{"compound": "NaYbP2S6", "space_group": "P-1", "method": "r²SCAN", "electric field gradient V_zz at Na [×10²¹ V/m²]": 0.76, "η_Q(Na)": 0.51, "magnitude of C_Q(Na) [MHz]": 1.91, "maximum sodium nuclear quadrupole resonance (NQR) frequency [MHz]": 0.995}
{"compound": "Pb2EuAl3O8", "space_group": "Pn-3m", "method": "r²SCAN", "bulk elastic modulus [GPa]": 103}
{"compound": "C12H20Cl2PdS2", "space_group": "P-1, #2", "method": "HSE06", "calculated min. direct gap [eV]": 3.50, "calculated E_g^SOC [eV]": 3.35}
{"compound": "Zr3Zn2O", "space_group": "P4_132, #213", "method": "r²SCAN", "Zr 4d projected DOS at the Fermi level (states/eV per Zr atom)": 1.10, "Zn 3d projected DOS at the Fermi level (states/eV per Zn atom)": 0.022, "O 2p projected DOS at the Fermi level (states/eV per O atom)": 0.075}
{"compound": "Ti4NSe5", "space_group": "C2/m, #12", "method": "r²SCAN", "Ti 3d projected DOS at the Fermi level (states/eV per Ti atom)": 0.87, "N 2p projected DOS at the Fermi level (states/eV per N atom)": 0.038, "Se 4p projected DOS at the Fermi level (states/eV per Se atom)": 0.23}
{"compound": "Rb6InP3S14", "space_group": "C2/c", "method": "r²SCAN + SOC", "SOC-induced valence-band spin splitting [meV]": 0.00, "k-linear spin-splitting coefficient of the valence band [eV Å]": 0.00, "conduction band spin-splitting energy [meV]": 0.00, "SOC-induced spin-splitting parameter α (conduction band) [eV Å]": 0.00}
{"compound": "Sc3Ag3Au2", "space_group": "P-62m, #189", "method": "r²SCAN", "worst-axis ρ_0λ [×10⁻¹⁶ Ω m²]": 21.6}
{"compound": "La4MnGa12", "space_group": "Im-3m, #229", "method": "r²SCAN", "⟨q_Bader⟩(La) [e]": 1.32, "⟨q_Bader⟩(Mn) [e]": 0.39, "⟨q_Bader⟩(Ga) [e]": -0.47}
{"compound": "Rb2KMoF6", "space_group": "Fm-3m, #225", "method": "r²SCAN+U", "saturation magnetisation μ_0M_s [T]": 0.19}
{"compound": "Sr3MnTiO7", "space_group": "I4mm, #107", "method": "r²SCAN+U", "average atomic basin volume of strontium from Bader analysis [Å3]": 15.8, "average atomic basin volume of manganese from Bader analysis [Å3]": 6.7, "average atomic basin volume of titanium from Bader analysis [Å3]": 6.5, "average atomic basin volume of oxygen from Bader analysis [Å3]": 12.8}
{"compound": "KEu2Cl6", "space_group": "P-31m, #162", "method": "r²SCAN+rVV10", "spin polarization P of the electric current [%]": 100}
{"compound": "BaSrAuSi3", "space_group": "Fmmm, #69", "method": "r²SCAN", "wavelength of the reflectance dip [nm]": 730, "reflectance at the dip [%]": 38}
{"compound": "Ni5MnO4(BO3)2", "space_group": "Pmc21", "method": "r²SCAN+U", "density of states at the Fermi energy [per eV per atom]": 0.19}
{"compound": "Gd4C2Cl3", "space_group": "Pnma, #62", "method": "r²SCAN", "maximum spin moment within an atomic sphere [Bohr magnetons]": 7.04, "energy of the lowest competing magnetic order relative to the lowest altermagnetic order [meV per magnetic atom]": -5.0}
{"compound": "zinc monosulfide", "space_group": "P3m1, #156", "method": "r²SCAN", "⟨q_Bader⟩(Zn) [e]": 0.97, "⟨q_Bader⟩(S) [e]": -0.97}
{"compound": "LaBiSb", "space_group": "Cmcm, #63", "method": "r²SCAN+rVV10", "⟨ε_2^inter⟩ (800–2500 nm)": 22}
{"compound": "LaIn3", "space_group": "P6_3/mmc, #194", "method": "r²SCAN", "remark": "metallic, and in good metals electrons carry most of the heat", "Pugh's ratio B/G": 1.92, "longitudinal speed of sound [km s⁻¹]": 3.57, "transverse wave speed c_T [km s⁻¹]": 1.98, "average sound speed v_avg [km s⁻¹]": 2.21, "Θ_D [K]": 219, "κ_ph,min [W/m·K]": 0.46, "measured": "LaIn3 (Pm-3m): Debye temperature = 168.5 K (calorimetric, from lattice specific heat above 20 K)"}
{"compound": "NbRe", "space_group": "Pm-3m", "method": "r²SCAN", "average volume per atom [Å3/atom]": 16}
{"compound": "CaAgAlF6", "space_group": "P-31c, #163", "method": "r²SCAN", "Al–F nearest-neighbor distance [Å]": 1.82, "Ca–F nearest-neighbor distance [Å]": 2.29, "Ag–F nearest-neighbor distance [Å]": 2.41}
{"compound": "GeSeCl2", "space_group": "Pnna", "method": "r²SCAN+rVV10", "calculated E_g [eV]": 2.7}
{"compound": "NaSr2LaTi4O12", "space_group": "P-42m, #111", "method": "r²SCAN shifted to the HSE06 gap", "static refractive index n(0)": 2.24, "ε_inf": 5.03, "n at 589 nm": 2.33, "Δn (long-wavelength limit)": 0.013, "Δn(589 nm)": 0.014, "Abbe value": 18}
{"compound": "BiGaHfO5", "space_group": "C2/c, #15", "method": "r²SCAN", "electric field gradient V_zz at Bi [×10²¹ V/m²]": 46.7, "η_Q(Bi)": 0.64, "magnitude of C_Q(Bi) [MHz]": 477, "maximum bismuth nuclear quadrupole resonance (NQR) frequency [MHz]": 76.8, "electric field gradient V_zz at Ga [×10²¹ V/m²]": 3.28, "η_Q(Ga)": 0.21}
{"compound": "Ca2Sn2AsP", "space_group": "P4mm, #99", "method": "r²SCAN+rVV10", "Sn–P nearest-neighbor distance [Å]": 2.47, "Sn–As nearest-neighbor distance [Å]": 2.55, "Ca–P nearest-neighbor distance [Å]": 2.89, "Ca–As nearest-neighbor distance [Å]": 2.94}
{"compound": "Hf2Pd2Ge", "space_group": "P4/mbm, #127", "method": "r²SCAN", "reflectance at a wavelength of 450 nm [%]": 54, "reflectance at a wavelength of 550 nm [%]": 57, "reflectance at a wavelength of 633 nm [%]": 58, "reflectance at a wavelength of 650 nm [%]": 58}